DFT results

Fe2Co3Ga (P-3m1) (elements: metals) was studied in DFT-r2SCAN, where its lowest E_f (antisite pair) equals 0.21 eV.

Mn2AlB (P63/mmc) (elements: metals) was studied in DFT-r2SCAN, where its lowest E_f (antisite pair) equals 1.56 eV.

Within DFT-r2SCAN, Ca₅Ge₂Po₂ (Cmce) (elements: metals) is found to have a lowest E_f (antisite pair) of 2.13 eV.

Within DFT-r2SCAN, Zn₄Po₃Se (I-42m) (elements: metals) is found to have a lowest E_f (antisite pair) of 3.96 eV.

Sc₂Ir₃Al₉ (Cmcm) (elements: metals) was studied in DFT-r2SCAN, where its lowest E_f (antisite pair) equals 2.18 eV.

Within r2SCAN+rVV10, Cs₂GaNbSe₅ (C2) (elements: metals) is found to have a lowest E_f (antisite pair) of 1.65 eV.

Within r2SCAN+rVV10, La₃Cu₃Sb₄ (I-43d) (elements: metals) (remark: another defect is cheaper) is found to have a lowest E_f (antisite pair) of 5.40 eV.

CsCuHfSe₃ (Cmcm) (elements: metals) was studied in r2SCAN+rVV10 (remark: another defect is cheaper), where its lowest E_f (antisite pair) equals 2.13 eV.

PbFe₇(SO₄)₈(OH)₇·H₂O (P1) (elements: metals) was studied in r2SCAN+U+rVV10, where its lowest E_f (antisite pair) equals 0.05 eV.

Within r2SCAN+rVV10, Sn₃Te₄ (R-3m) is found to have a lowest E_f (antisite pair) of 1.15 eV.

iron monosilicide (Pm-3m) was studied in DFT-r2SCAN, where its lowest E_f (antisite pair) equals 3.96 eV.

L21 Cu₂TiAl (elements: metals) was studied in DFT-r2SCAN, where its lowest E_f (antisite pair) equals 1.20 eV.

Within DFT-r2SCAN, Co₃PtC (Pm-3m) (elements: metals) is found to have a lowest E_f (antisite pair) of 1.20 eV.

Within r2SCAN+U, Ba₂Fe₂SiO₇ (P2₁) (elements: metals) is found to have a lowest E_f (antisite pair) of 0.14 eV.

LiMgTiTaO6 (R3) (elements: metals) was studied in DFT-r2SCAN, where its lowest E_f (antisite pair) equals -0.01 eV.

Within DFT-r2SCAN, Fe₂AlB₂ (P2/m) is found to have a lowest E_f (antisite pair) of 2.19 eV.